At the SevenNet-l3i5 (machine-learned potential) level, RbKMgSnTe4 (I222) shows a Hill shear modulus of 6.16 GPa, a Young's modulus (Voigt–Reuss–Hill average) of 16.45 GPa, a highest phonon frequency at q = 0 for the cell used in the calculation of 212.2 cm^-1, a mixing enthalpy with respect to I-42m K2MgSnTe4 and I-42m Rb2MgSnTe4 of 1.964 meV atom⁻¹, a ν (Hill average) of 0.336 and a longitudinal wave velocity of the polycrystalline aggregate of 2.380 km/s.
According to DFT-PBEsol, tetragonal Li2NaTeF (P4/mmm) has a Hill shear modulus of 25.36 GPa, a Young's modulus (Voigt–Reuss–Hill average) of 62.21 GPa, a mixing enthalpy with respect to Pm-3m Na3TeF and Pm-3m Li3TeF of 48.62 meV atom⁻¹, a ν (Hill average) of 0.227, a longitudinal wave velocity of the polycrystalline aggregate of 4.437 km/s and a transverse acoustic velocity v_T in polycrystalline form of 2.638 km/s.
According to EAM (force field), cubic Pd4PtZr (F-43m) has a Hill shear modulus of 46.65 GPa, a Young's modulus (Voigt–Reuss–Hill average) of 129.9 GPa, an elastic modulus C11 of 250.3 GPa, an elastic modulus C12 of 176.0 GPa, an elastic modulus C44 of 54.30 GPa and a highest phonon frequency at q = 0 for the cell used in the calculation of 312.6 cm^-1.
According to PET-MAD-S 1.6 (machine-learned potential), monoclinic ZnAg2CaF8 (C2/m) has a Hill shear modulus of 18.77 GPa, a Young's modulus (Voigt–Reuss–Hill average) of 51.85 GPa, a ν (Hill average) of 0.382, a longitudinal wave velocity of the polycrystalline aggregate of 4.627 km/s, a transverse acoustic velocity v_T in polycrystalline form of 2.026 km/s and a Debye characteristic temperature from elastic data of 280.4 K.
At the SevenNet-0 (machine-learned potential) level, tetragonal ZnAgHf (P4/nmm) (remark: doubtful: it relaxed to a cell whose proportions differ from the given one's by over 8%) shows a Hill shear modulus of 16.03 GPa, a Young's modulus (Voigt–Reuss–Hill average) of 45.59 GPa, an elastic modulus C11 of 105.5 GPa, an elastic modulus C12 of 92.33 GPa, an elastic modulus C13 of 93.88 GPa and an elastic modulus C33 of 109.2 GPa.
At the PET-MAD-S 1.6 (machine-learned potential) level, trigonal Zr2YN3 (P-3m1) shows a Hill shear modulus of 142.3 GPa, a Young's modulus (Voigt–Reuss–Hill average) of 343.6 GPa, an elastic modulus C11 of 375.0 GPa, an elastic modulus C12 of 101.8 GPa, an elastic modulus C13 of 109.8 GPa and an elastic modulus C33 of 368.7 GPa.
According to PET-MAD-S 1.6 (machine-learned potential), TaVB3 (Cmcm) has a Hill shear modulus of 225.5 GPa, a Young's modulus (Voigt–Reuss–Hill average) of 522.1 GPa, a ν (Hill average) of 0.158, a longitudinal wave velocity of the polycrystalline aggregate of 7.575 km/s, a transverse acoustic velocity v_T in polycrystalline form of 4.828 km/s and a Debye characteristic temperature from elastic data of 757.5 K.
According to DFT-PBEsol, SrCaTe4 (P4/nbm) has a Hill shear modulus of 21.68 GPa, a Young's modulus (Voigt–Reuss–Hill average) of 54.85 GPa, an elastic modulus C11 of 65.69 GPa, an elastic modulus C12 of 43.21 GPa and an elastic modulus C13 of 20.75 GPa.
At the MACE-MPA-0 (machine-learned potential) level, tetragonal Al5Ni4Rh (P4/mmm) shows a Hill shear modulus of 78.19 GPa, a Young's modulus (Voigt–Reuss–Hill average) of 204.4 GPa, an elastic modulus C11 of 236.1 GPa, an elastic modulus C12 of 148.3 GPa, an elastic modulus C13 of 145.4 GPa and an elastic modulus C33 of 239.4 GPa.
At the EAM (force field) level, monoclinic Cu2Pd7 (C2/m) shows a Hill shear modulus of 49.59 GPa, a Young's modulus (Voigt–Reuss–Hill average) of 136.3 GPa, a ν (Hill average) of 0.374, a longitudinal wave velocity of the polycrystalline aggregate of 4.661 km/s, a transverse acoustic velocity v_T in polycrystalline form of 2.092 km/s and a Debye characteristic temperature from elastic data of 290.1 K.
At the SevenNet-0 (machine-learned potential) level, tetragonal Al4Ni3Ti (I4/mmm) shows a Hill shear modulus of 42.31 GPa, a Young's modulus (Voigt–Reuss–Hill average) of 116.2 GPa, an elastic modulus C11 of 231.8 GPa, an elastic modulus C12 of 123.9 GPa, an elastic modulus C13 of 135.6 GPa and an elastic modulus C33 of 157.7 GPa.
According to PET-OMat-S+D3(BJ) (machine-learned potential), rhombohedral Al2GaB2As5 (R3m) has a Hill shear modulus of 48.30 GPa, a Young's modulus (Voigt–Reuss–Hill average) of 122.3 GPa, an elastic modulus C11 of 149.7 GPa, an elastic modulus C12 of 49.74 GPa, an elastic modulus C13 of 48.60 GPa and an elastic modulus C33 of 197.1 GPa.
At the PET-OMat-S+D3(BJ) (machine-learned potential) level, W2Mo3S4Se6 (Cm) shows a Hill shear modulus of 35.16 GPa, a Young's modulus (Voigt–Reuss–Hill average) of 87.09 GPa and a ν (Hill average) of 0.238.
According to SevenNet-0 (machine-learned potential), Mg4La2PtPd (Amm2) has a Hill shear modulus of 14.51 GPa, a Young's modulus (Voigt–Reuss–Hill average) of 40.13 GPa, a ν (Hill average) of 0.382, a longitudinal wave velocity of the polycrystalline aggregate of 3.602 km/s, a transverse acoustic velocity v_T in polycrystalline form of 1.572 km/s and a Debye characteristic temperature from elastic data of 183.5 K.
At the PET-OMat-S (machine-learned potential) level, trigonal BiCoTlCl6 (P312) shows a Hill shear modulus of 6.08 GPa, a Young's modulus (Voigt–Reuss–Hill average) of 16.22 GPa, an elastic modulus C11 of 34.91 GPa, an elastic modulus C12 of 19.87 GPa, an elastic modulus C13 of 11.27 GPa and an elastic modulus C33 of 14.32 GPa.
At the SevenNet-0 (machine-learned potential) level, trigonal AgCo2Ru (P3m1) shows a Hill shear modulus of 52.58 GPa, a Young's modulus (Voigt–Reuss–Hill average) of 145.8 GPa, an elastic modulus C11 of 321.8 GPa, an elastic modulus C12 of 220.0 GPa, an elastic modulus C13 of 128.3 GPa and an elastic modulus C33 of 343.2 GPa.
At the PET-OMat-S (machine-learned potential) level, hexagonal Al3AgY3Ge2 (P-62m) shows a Hill shear modulus of 41.35 GPa, a Young's modulus (Voigt–Reuss–Hill average) of 105.6 GPa, an elastic modulus C11 of 114.9 GPa, an elastic modulus C12 of 58.79 GPa, an elastic modulus C13 of 56.16 GPa and an elastic modulus C33 of 142.1 GPa.
According to DFT-PBEsol, monoclinic GaLaTeSe (Pm) has a Hill shear modulus of 33.87 GPa, a Young's modulus (Voigt–Reuss–Hill average) of 84.89 GPa, a ν (Hill average) of 0.253, a longitudinal wave velocity of the polycrystalline aggregate of 3.944 km/s, a transverse acoustic velocity v_T in polycrystalline form of 2.267 km/s and a Debye characteristic temperature from elastic data of 252.5 K.
At the PET-OMat-S (machine-learned potential) level, monoclinic Ru8Si3Ge (Pm) shows a Hill shear modulus of 98.23 GPa, a Young's modulus (Voigt–Reuss–Hill average) of 260.5 GPa, a highest phonon frequency at q = 0 for the cell used in the calculation of 367.5 cm^-1, a mixing enthalpy with respect to Pnma Ru2Si and Pnma Ru2Ge of 3.585 meV atom⁻¹, a ν (Hill average) of 0.326 and a longitudinal wave velocity of the polycrystalline aggregate of 6.184 km/s.
According to PET-OMAD-S (machine-learned potential), orthorhombic Zn2Mg2CaSrGe4 (C222) has a Hill shear modulus of 27.54 GPa, a Young's modulus (Voigt–Reuss–Hill average) of 70.58 GPa, a highest phonon frequency at q = 0 for the cell used in the calculation of 280.4 cm^-1, a mixing enthalpy with respect to I-4m2 SrMgZnGe2 and I-4m2 CaMgZnGe2 of 2.533 meV atom⁻¹, a ν (Hill average) of 0.281 and a longitudinal wave velocity of the polycrystalline aggregate of 4.341 km/s.
According to MACE-MPA-0 (machine-learned potential), orthorhombic In2AlGa6Ag3La3 (F222) has a Hill shear modulus of 37.53 GPa, a Young's modulus (Voigt–Reuss–Hill average) of 95.61 GPa, a highest phonon frequency at q = 0 for the cell used in the calculation of 257.1 cm^-1, a mixing enthalpy with respect to I-4m2 LaAgGa2Al and I-4m2 LaAgGa2In of 1.777 meV atom⁻¹, a ν (Hill average) of 0.274 and a longitudinal wave velocity of the polycrystalline aggregate of 4.102 km/s.
According to PET-OMat-S (machine-learned potential), TiNiZnIn (F-43m) has a Hill shear modulus of 34.06 GPa, a Young's modulus (Voigt–Reuss–Hill average) of 93.18 GPa, an elastic modulus C11 of 139.2 GPa, an elastic modulus C12 of 106.5 GPa, an elastic modulus C44 of 55.49 GPa and a ν (Hill average) of 0.368.
At the DFT-PBEsol level, Na2AgCl3 (Fmmm) shows a Hill shear modulus of 13.60 GPa, a Young's modulus (Voigt–Reuss–Hill average) of 36.02 GPa, a ν (Hill average) of 0.324, a longitudinal wave velocity of the polycrystalline aggregate of 3.924 km/s, a transverse acoustic velocity v_T in polycrystalline form of 2.001 km/s and a Debye characteristic temperature from elastic data of 241.2 K.
At the DFT-HSE06 level, rhombohedral GaIn3Sr2O8 (R-3m) shows a Hill shear modulus of 35.15 GPa, a Young's modulus (Voigt–Reuss–Hill average) of 97.00 GPa, a mixing enthalpy with respect to Fd-3m SrIn2O4 and Fd-3m SrGa2O4 of 8.211 meV atom⁻¹, a ν (Hill average) of 0.380, a longitudinal wave velocity of the polycrystalline aggregate of 5.535 km/s and a transverse acoustic velocity v_T in polycrystalline form of 2.437 km/s.